r²SCAN predicts that TaCu2AgSe4 (Pma2, orthorhombic) has a r2SCAN-calculated ε_inf of 6.03.